DFT results

An H atom (neighbours Zn at 1.64 Å (which has 3 O), Ga at 2.02 Å (4 O); nearest O at 2.39 and 2.65 Å) at an O vacancy with one H 3.1 Å away (charge -1; as H on metal; the missing O was bonded to 1 In, 1 Ga and 2 Zn; the metals nearest to the vacant site are In at 1.7 Å, In at 2.1 Å, Zn at 2.2 Å, Ga at 2.7 Å and Zn at 3.2 Å) in amorphous multicomponent oxide with In, Ga and Zn cations in a mole ratio of 1:1:2 was studied in r2SCAN meta-GGA (remark: such values missed their lab check, which had only other elements; a learned potential made the glass; metals trap two of the electrons, and in HSE06 such forms are almost never as stable as charge +1; includes a lasting rearrangement of the glass), where its ²H quadrupole coupling C_Q (eQV_zz/h) equals 0.057 MHz and its EFG asymmetry parameter η equals 0.23. Within r2SCAN meta-GGA, an H atom (of a hydroxyl; nearest O at 0.983 and 2.12 Å; its O has Ga at 1.86 Å (which has 4 O), Zn at 2.05 Å (4 O)) at interstitial H (charge -1; as a hydroxyl; nearest metals Ga at 2.4 Å, Zn at 2.4 Å, Zn at 2.8 Å, Zn at 3.0 Å and Zn at 3.1 Å) in amorphous Ga-Zn mixed oxide with a molar Ga-to-Zn ratio of 1:5 (remark: such values missed their lab check, which had only other elements; a learned potential made the glass; metals trap two of the electrons, and in HSE06 such forms are almost never as stable as charge +1; includes a lasting rearrangement of the glass) is found to have a ²H quadrupole coupling C_Q (eQV_zz/h) of 0.245 MHz and an EFG asymmetry parameter η of 0.04. Within HSE06 on r2SCAN geometries, an H atom (neighbours In at 1.93 Å (which has 5 O), In at 2.08 Å (5 O); nearest O at 2.81 and 2.84 Å) at an O vacancy holding one H (charge +1; as H on metal; the missing O was bonded to 4 In; nearest metals In at 2.1 Å, In at 2.2 Å, In at 2.3 Å, In at 2.8 Å and In at 3.8 Å) in amorphous multicomponent oxide with In, Ga and Zn cations in a mole ratio of 4:1:1 (remark: such values missed their lab check, which had only other elements; a learned potential made the glass) is found to have a ²H quadrupole coupling C_Q (eQV_zz/h) of 0.050 MHz and an EFG asymmetry parameter η of 0.14. Within LAK on r2SCAN geometries, an H atom (neighbours In at 1.83 Å (which has 4 O), In at 2.01 Å (5 O); nearest O at 2.33 and 2.46 Å) at an O vacancy holding one H (charge -1; as H on metal; the missing O was bonded to 3 In and 1 Ga; nearest metals Ga at 1.7 Å, In at 2.0 Å, In at 2.4 Å, In at 2.7 Å and In at 2.9 Å) in amorphous In-Ga mixed oxide with a molar In-to-Ga ratio of 1:1 (remark: such values missed their lab check, which had only other elements; a learned potential made the glass; the structure isn't a minimum in HSE06; it may ionize in a larger cell; metals trap two of the electrons, and in HSE06 such forms are almost never as stable as charge +1) is found to have a ²H quadrupole coupling C_Q (eQV_zz/h) of 0.047 MHz and an EFG asymmetry parameter η of 0.55. An H atom (neighbours Zn at 1.62 Å (which has 3 O), Ga at 1.76 Å (4 O); nearest O at 2.25 and 2.48 Å) at interstitial H (charge -1; as H on metal; nearest metals Zn at 1.6 Å, Ga at 1.8 Å, Ga at 2.7 Å, Ga at 2.8 Å and Ga at 2.8 Å) in amorphous Ga-Zn mixed oxide with a molar Ga-to-Zn ratio of 5:1 was studied in LAK on r2SCAN geometries (remark: such values missed their lab check, which had only other elements; a learned potential made the glass; usually not the lowest form at this charge), where its ²H quadrupole coupling C_Q (eQV_zz/h) equals 0.077 MHz and its EFG asymmetry parameter η equals 0.20. An H atom (neighbours Ga at 1.77 Å (which has 3 O), In at 1.86 Å (5 O); nearest O at 2.51 and 2.54 Å) at an O vacancy holding one H (charge -1; as H on metal; the missing O was bonded to 1 In and 2 Ga; nearest metals Ga at 1.3 Å, Ga at 2.0 Å, In at 2.2 Å, Ga at 3.5 Å and Ga at 3.6 Å) in amorphous In-Ga mixed oxide with a molar In-to-Ga ratio of 1:5 was studied in r2SCAN meta-GGA (remark: such values missed their lab check, which had only other elements; a learned potential made the glass; metals trap two of the electrons, and in HSE06 such forms are almost never as stable as charge +1), where its ²H quadrupole coupling C_Q (eQV_zz/h) equals 0.054 MHz and its EFG asymmetry parameter η equals 0.40. Within HSE06 on r2SCAN geometries, an H atom (neighbours In at 1.78 Å (which has 4 O), In at 2.20 Å (4 O); nearest O at 2.59 and 2.85 Å) at an O vacancy holding one H (charge +1; as H on metal; the missing O was bonded to 3 In; nearest metals In at 2.1 Å, In at 2.3 Å, In at 2.4 Å, Zn at 3.1 Å and In at 3.8 Å) in amorphous In-Zn mixed oxide with a molar In-to-Zn ratio of 5:1 (remark: such values missed their lab check, which had only other elements; a learned potential made the glass) is found to have a ²H quadrupole coupling C_Q (eQV_zz/h) of 0.059 MHz and an EFG asymmetry parameter η of 0.20. Within r2SCAN meta-GGA, an H atom (of a hydroxyl; nearest O at 0.995 and 1.73 Å; its O has Zn at 2.05 Å (which has 5 O), In at 2.15 Å (5 O), In at 2.21 Å (5 O)) at interstitial H (charge -1; as a hydroxyl; nearest metals In at 2.5 Å, In at 2.5 Å, Zn at 2.5 Å, In at 2.6 Å and In at 2.7 Å) in amorphous multicomponent oxide with In, Ga and Zn cations in a mole ratio of 5:1:3 (remark: such values missed their lab check, which had only other elements; a learned potential made the glass; it may ionize in a larger cell; metals trap two of the electrons, and in HSE06 such forms are almost never as stable as charge +1; includes a lasting rearrangement of the glass) is found to have a ²H quadrupole coupling C_Q (eQV_zz/h) of 0.199 MHz and an EFG asymmetry parameter η of 0.04. Within LAK on r2SCAN geometries, an H atom (neighbours Zn at 1.86 Å (which has 3 O), In at 1.91 Å (4 O), Zn at 1.98 Å (3 O); nearest O at 2.81 and 2.83 Å) at an O vacancy holding one H (charge +1; as H on metal; the missing O was bonded to 1 In and 3 Zn; nearest metals In at 1.8 Å, Zn at 2.1 Å, Zn at 2.3 Å, Zn at 3.1 Å and Zn at 3.3 Å) in amorphous In-Zn oxide (In:Zn = 1:1) (remark: such values missed their lab check, which had only other elements; a learned potential made the glass; includes a lasting rearrangement of the glass; the sign means little, as η is near 1) is found to have a ²H quadrupole coupling C_Q (eQV_zz/h) of -0.031 MHz and an EFG asymmetry parameter η of 0.91. Within LAK on r2SCAN geometries, an H atom (of a hydroxyl; nearest O at 0.997 and 1.70 Å; its O has Zn at 2.03 Å (which has 5 O), Zn at 2.06 Å (4 O), In at 2.33 Å (6 O)) at interstitial H (charge +1; as a hydroxyl; nearest metals Zn at 2.4 Å, In at 2.5 Å, Zn at 2.5 Å, In at 2.6 Å and Zn at 2.7 Å) in amorphous multicomponent oxide with In, Ga and Zn cations in a mole ratio of 1:1:4 (remark: such values missed their lab check, which had only other elements; a learned potential made the glass; includes a lasting rearrangement of the glass) is found to have a ²H quadrupole coupling C_Q (eQV_zz/h) of 0.196 MHz and an EFG asymmetry parameter η of 0.10. An H atom (of a hydroxyl; nearest O at 0.992 and 1.71 Å; its O has In at 2.17 Å (which has 6 O), In at 2.19 Å (6 O), In at 2.34 Å (5 O)) at interstitial H (charge -1; as a hydroxyl; nearest metals In at 2.5 Å, In at 2.6 Å, Ga at 2.6 Å, In at 2.6 Å and In at 2.8 Å) in amorphous In-Ga-Zn oxide (In:Ga:Zn = 3:2:1) was studied in r2SCAN meta-GGA (remark: such values missed their lab check, which had only other elements; a learned potential made the glass; it may ionize in a larger cell; metals trap two of the electrons, and in HSE06 such forms are almost never as stable as charge +1), where its ²H quadrupole coupling C_Q (eQV_zz/h) equals 0.207 MHz and its EFG asymmetry parameter η equals 0.05. An H atom (neighbours In at 1.74 Å (which has 4 O), Zn at 2.19 Å (4 O); nearest O at 2.75 and 2.76 Å) at interstitial H (charge -1; as H on metal; nearest metals In at 1.7 Å, Zn at 2.2 Å, Ga at 3.0 Å, In at 3.1 Å and In at 3.5 Å) in amorphous multicomponent oxide with In, Ga and Zn cations in a mole ratio of 10:1:1 was studied in HSE06 on r2SCAN geometries (remark: such values missed their lab check, which had only other elements; a learned potential made the glass; usually not the lowest form at this charge; includes a lasting rearrangement of the glass), where its ²H quadrupole coupling C_Q (eQV_zz/h) equals 0.064 MHz and its EFG asymmetry parameter η equals 0.04. An H atom (of a hydroxyl; nearest O at 0.971 and 2.06 Å; its O has Ga at 1.88 Å (which has 5 O), Zn at 2.10 Å (5 O)) at an O vacancy holding two H (charge +2; as one H on metal and a hydroxyl; the missing O was bonded to 1 Ga and 3 Zn; nearest metals Zn at 1.8 Å, Zn at 1.9 Å, Ga at 2.2 Å, Zn at 2.9 Å and Ga at 3.3 Å) in amorphous multicomponent oxide with In, Ga and Zn cations in a mole ratio of 1:3:2 was studied in HSE06 on r2SCAN geometries (remark: such values missed their lab check, which had only other elements; a learned potential made the glass), where its ²H quadrupole coupling C_Q (eQV_zz/h) equals 0.279 MHz and its EFG asymmetry parameter η equals 0.07. An H atom (of a hydroxyl; nearest O at 0.969 and 2.39 Å; its O has Zn at 2.00 Å (which has 4 O), In at 2.32 Å (6 O), In at 2.46 Å (6 O); H at 2.18 Å) at an O vacancy holding two H (charge +2; as one H on metal and a hydroxyl; the missing O was bonded to 1 In and 2 Zn; nearest metals Zn at 1.7 Å, In at 2.1 Å, Zn at 2.5 Å, In at 3.4 Å and In at 3.5 Å) in amorphous In-Zn mixed oxide with a molar In-to-Zn ratio of 2:1 was studied in LAK on r2SCAN geometries (remark: such values missed their lab check, which had only other elements; a learned potential made the glass), where its ²H quadrupole coupling C_Q (eQV_zz/h) equals 0.294 MHz and its EFG asymmetry parameter η equals 0.03. Within HSE06 on r2SCAN geometries, an H atom (neighbours In at 1.81 Å (which has 4 O), In at 2.16 Å (4 O); nearest O at 2.49 and 2.81 Å) at an O vacancy holding one H (charge -1; as H on metal; the missing O was bonded to 3 In; nearest metals In at 1.9 Å, In at 2.2 Å, In at 2.2 Å, Zn at 3.5 Å and Zn at 3.5 Å) in amorphous multicomponent oxide with In, Ga and Zn cations in a mole ratio of 3:1:2 (remark: such values missed their lab check, which had only other elements; a learned potential made the glass; it may ionize in a larger cell; metals trap two of the electrons, and in HSE06 such forms are almost never as stable as charge +1; includes a lasting rearrangement of the glass) is found to have a ²H quadrupole coupling C_Q (eQV_zz/h) of 0.065 MHz and an EFG asymmetry parameter η of 0.01. Within r2SCAN meta-GGA, an H atom (of a hydroxyl; nearest O at 1.001 and 1.61 Å; its O has Zn at 1.99 Å (which has 4 O), Zn at 2.02 Å (4 O), Zn at 2.02 Å (3 O)) at interstitial H (charge -1; as a hydroxyl; nearest metals Zn at 2.1 Å, Zn at 2.3 Å, Zn at 2.4 Å, In at 2.5 Å and In at 2.7 Å) in amorphous multicomponent oxide with In, Ga and Zn cations in a mole ratio of 2:1:3 (remark: such values missed their lab check, which had only other elements; a learned potential made the glass; the structure isn't a minimum in HSE06; metals trap two of the electrons, and in HSE06 such forms are almost never as stable as charge +1; includes a lasting rearrangement of the glass) is found to have a ²H quadrupole coupling C_Q (eQV_zz/h) of 0.186 MHz and an EFG asymmetry parameter η of 0.04. Within r2SCAN meta-GGA, an H atom (neighbours In at 1.94 Å (which has 5 O), In at 1.99 Å (5 O); nearest O at 2.71 and 2.74 Å) at an O vacancy holding two H (charge 0; as two H on metals; the missing O was bonded to 4 In; nearest metals In at 2.1 Å, In at 2.2 Å, In at 2.4 Å, In at 2.6 Å and In at 3.8 Å) in amorphous multicomponent oxide with In, Ga and Zn cations in a mole ratio of 3:1:1 (remark: such values missed their lab check, which had only other elements; a learned potential made the glass; the structure isn't a minimum in HSE06) is found to have a ²H quadrupole coupling C_Q (eQV_zz/h) of 0.050 MHz and an EFG asymmetry parameter η of 0.19. An H atom (neighbours Ga at 1.68 Å (which has 2 O), Ga at 1.85 Å (4 O); nearest O at 2.33 and 2.52 Å) at an O vacancy with one H 2.7 Å away (charge -1; as H on metal; the missing O was bonded to 1 In, 1 Ga and 1 Zn; the metals nearest to the vacant site are In at 1.3 Å, Ga at 1.6 Å, Zn at 2.7 Å, In at 3.1 Å and Ga at 3.4 Å) in melt-quenched amorphous InGaZnO4 (quench rate 270 K/ps) was studied in HSE06 on r2SCAN geometries (remark: such values missed their lab check, which had only other elements; a learned potential made the glass; metals trap two of the electrons, and in HSE06 such forms are almost never as stable as charge +1), where its ²H quadrupole coupling C_Q (eQV_zz/h) equals 0.072 MHz and its EFG asymmetry parameter η equals 0.14. Within LAK on r2SCAN geometries, an H atom (neighbours Ga at 1.53 Å (which has 3 O); nearest O at 2.59 and 2.63 Å) at interstitial H (charge -1; as H on metal; nearest metals Ga at 1.5 Å, In at 2.5 Å, Ga at 2.6 Å, Ga at 3.1 Å and In at 3.4 Å) in amorphous In-Ga oxide (In:Ga = 2:1) (remark: such values missed their lab check, which had only other elements; a learned potential made the glass; usually not the lowest form at this charge; includes a lasting rearrangement of the glass) is found to have a ²H quadrupole coupling C_Q (eQV_zz/h) of 0.087 MHz and an EFG asymmetry parameter η of 0.09. An H atom (neighbours Ga at 1.69 Å (which has 4 O), In at 2.30 Å (5 O), In at 2.32 Å (5 O); nearest O at 2.66 and 2.72 Å) at an O vacancy holding one H (charge +1; as H on metal; the missing O was bonded to 3 In and 1 Ga; nearest metals Ga at 1.8 Å, In at 2.2 Å, In at 2.3 Å, In at 2.8 Å and Ga at 3.4 Å) in amorphous In-Ga mixed oxide with a molar In-to-Ga ratio of 3:1 was studied in LAK on r2SCAN geometries (remark: such values missed their lab check, which had only other elements; a learned potential made the glass), where its ²H quadrupole coupling C_Q (eQV_zz/h) equals 0.052 MHz and its EFG asymmetry parameter η equals 0.32. An H atom (of a hydroxyl; nearest O at 0.968 and 2.36 Å; its O has Ga at 1.83 Å (which has 4 O), Ga at 2.04 Å (5 O)) at an O vacancy holding two H (charge +2; as one H on metal and a hydroxyl; the missing O was bonded to 2 Ga and 1 Zn; nearest metals Ga at 1.7 Å, Ga at 1.9 Å, Zn at 2.3 Å, Zn at 2.7 Å and Ga at 3.4 Å) in amorphous Ga-Zn oxide (Ga:Zn = 1:1) was studied in HSE06 on r2SCAN geometries (remark: such values missed their lab check, which had only other elements; a learned potential made the glass), where its ²H quadrupole coupling C_Q (eQV_zz/h) equals 0.291 MHz and its EFG asymmetry parameter η equals 0.08. An H atom (of a hydroxyl; nearest O at 0.988 and 1.63 Å; its O has Ga at 1.96 Å (which has 5 O), Ga at 1.99 Å (5 O)) at interstitial H (charge -1; as a hydroxyl; nearest metals Ga at 2.4 Å, Ga at 2.6 Å, Ga at 2.6 Å, Ga at 2.7 Å and Ga at 2.8 Å) in amorphous Ga2O3 was studied in r2SCAN meta-GGA (remark: such values missed their lab check, which had only other elements; a learned potential made the glass; metals trap two of the electrons; includes a lasting rearrangement of the glass), where its ²H quadrupole coupling C_Q (eQV_zz/h) equals 0.217 MHz and its EFG asymmetry parameter η equals 0.04. Within LAK on r2SCAN geometries, an H atom (neighbours Ga at 1.80 Å (which has 4 O), In at 1.92 Å (4 O); nearest O at 2.46 and 2.50 Å) at interstitial H (charge -1; as H on metal; nearest metals Ga at 1.8 Å, In at 1.9 Å, Ga at 2.8 Å, Ga at 3.0 Å and Zn at 3.2 Å) in amorphous In-Ga-Zn oxide (In:Ga:Zn = 1:4:1) (remark: such values missed their lab check, which had only other elements; a learned potential made the glass; usually not the lowest form at this charge; the sign means little, as η is near 1) is found to have a ²H quadrupole coupling C_Q (eQV_zz/h) of 0.035 MHz and an EFG asymmetry parameter η of 0.89. Within r2SCAN meta-GGA, an H atom (neighbours In at 1.86 Å (which has 4 O), In at 1.96 Å (5 O); nearest O at 2.39 and 2.57 Å) at interstitial H (charge -1; as H on metal; nearest metals In at 1.9 Å, In at 2.0 Å, Ga at 2.7 Å, In at 3.1 Å and Zn at 3.2 Å) in amorphous In-Ga-Zn oxide (In:Ga:Zn = 2:3:1) (remark: such values missed their lab check, which had only other elements; a learned potential made the glass; usually not the lowest form at this charge; includes a lasting rearrangement of the glass) is found to have a ²H quadrupole coupling C_Q (eQV_zz/h) of 0.064 MHz and an EFG asymmetry parameter η of 0.05.